cobalt (0001) surface with adsorbed C2H5, supercell area of 0.85 nm² by optB88-vdW//rev-vdW-DF2 (remark: not checked against measurements; a forced packing, past saturation) => mean formation energy per adsorbate at 10.6 per nm², against CH4(g) and H2(g) 2.24 eV
interstitial H at the metastable form of the coincidence interface of NiAl(110) with N-terminated wurtzite AlN(000-1), one solute atom per 0.93 nm², matched at 8:11 surface cells, rotated by 12.4°, AlN strained by 3.7% and -2.7% by DFT (PBEsol) (remark: the same calculation in r2SCAN missed its lab check; an idealized interface, with no sites tried inside the AlN; the clean interface may be only metastable; the conductor would break within itself first; the fracture surfaces are metastable; includes a transfer of charge that parted faces wouldn't have) => solute-induced change in the work of separation per solute atom in the Rice-Wang model, solute on the AlN side after fracture (negative = embrittling) -2.46 eV
Ru (space group P63/mmc), Si substituting for Ru at the (10-12) coherent twin boundary by RPBE on r2SCAN geometries (remark: not checked against measurements; the reference site may not be converged) => segregation energy at the smaller site in the fault plane (negative = bound) -0.990 eV
aqueous GeCl3-OGeH3 + H2O2 reaction (Ge–O cleaved, etchant O–O bond preserved, GeO2 cluster model), explicit solvation by 3 further H2O, 1 mol dm⁻³ etchant, by an associative mechanism by r2SCAN-D4/SMD//B3LYP-D4 (remark: this method missed its lab check; in ωB97M-V/SMD it lies below a neighboring minimum, so is no barrier from that side) => Gibbs energy of the hydrogen-transfer transition state TS5 referenced to infinitely separated reactants at 25 °C 38.8 kJ/mol, Gibbs energy of the sixth transition state relative to the separated reactants (H transfer, 25 °C) 32.7 kJ/mol
amorphous InGaZnO4 with 6.9 OH per nm², surface Ga atom (bonded to 3 O, and to O of the adsorbate; 1.2 Å below the adsorbate-free surface's top heavy atom) beside intact adsorbed Si(OEt)4, coverage 0.86 per nm² by PBEsol ΔSCF on r2SCAN+rVV10 geometries (remark: its lab check passed, but had no case like this; one small patch, and a learned potential made the glass; the surface is metastable, as it has a lower form; partly dissociated, with a bond stretched by over 18%; a bond of the surface opens) => XPS chemical shift of Ga 2p3/2 from the substrate component 0.51 eV
gas-phase reaction TiF(OMe)3 → Ti(OMe)3 + F by PBE0-D3(BJ) => reactant Ti-F distance to the leaving group 1.785 Å, cumulative Wiberg-Mayer bond order of the leaving ligand to the remaining fragment 0.77, compliance-based force constant of the bond that breaks 388 N/m, QTAIM charge of the leaving ligand in the reactant -0.69 e, electronic dissociation energy to unrelaxed fragments 603 kJ/mol
Hf(NEtMe)4 adsorbed on Si(100)-(2×1), with one H on each dimer atom, intact molecule, surface coverage 0.42 nm^-2 by ωB97M-V//r2SCAN+rVV10 (remark: not checked against measurements) => adsorbate binding energy Eb (more negative = stronger binding) -0.89 eV
Cu in place of one Ni atom in the top plane of the ferromagnetic Ni(111) surface by RPBE on rescaled rev-vdW-DF2 geometries (remark: the same calculation in rev-vdW-DF2 missed its lab check on pure metals) => ΔE for host + Cu(s) → host with Cu replacing one Ni + Ni(s, ferromagnetic) -0.07 eV, impurity segregation energy, E(this site) − E(same site type 4.0 Å deep) -0.27 eV
clean RuAl(110) slab, Cl atom (in CH3AlCl; bonded to Al, and to Ru of the surface) of reacted AlMeCl2 (split into CH3AlCl (on Ru) and Cl (on Al and Ru)), adsorbed at a surface density of 1.00 × 10¹⁴ per cm² by r2SCAN on r2SCAN+rVV10 geometries (remark: other products may be lower) => ground-state Bader charge of Cl -0.72 e, Bader charge on Cl in the core-hole state, including the charge of the hole -0.10 e, Bader electrons gained by the adsorbate upon core-hole creation (overestimates the charge transfer) 0.59
an isolated pair of neutral P and Ni atoms, lowest electronic state found, spin-unrestricted by scalar-relativistic LDA (remark: unlike r2SCAN's) => N↑ − N↓ at 0.8 Å separation 1, N↑ − N↓ at 1.3 Å separation 1
amorphous InGaZnO_x (In/Ga/Zn molar ratio 3/1/2), O atom (bonded to 1 Ga and 3 Zn; 3.06 Å from the defect) at an O vacancy (charge 0; the missing O was bonded to 1 In, 1 Ga and 2 Zn; nearest metals Ga at 1.7 Å, In at 1.9 Å, Zn at 2.4 Å, Zn at 2.9 Å and Zn at 2.9 Å) by LAK on r2SCAN geometries (remark: such values missed their lab check; a learned potential made the glass; includes a lasting rearrangement of the glass) => electric quadrupole coupling constant C_Q of the O-17 nucleus 3.04 MHz
amorphous In-Ga-Zn oxide (In:Ga:Zn = 10:1:1), O atom (neighbours Ga at 1.88 Å (which has 4 O), In at 2.05 Å (5 O), Zn at 2.18 Å (5 O), In at 2.22 Å (6 O)), defect-free, quenched sample 4, 1 eV broadening, energy scale calibrated to ZnO's measured peak by LAK with a full core hole on r2SCAN geometries (remark: such values missed their lab check; a learned potential made the glass) => rising-edge energy at 0.25 Mb in the O K-edge absorption spectrum 532.26 eV, center of gravity of the O K-edge absorption from 528 to 548 eV 538.62 eV, energy of the sole O K-edge XANES peak 535.5 eV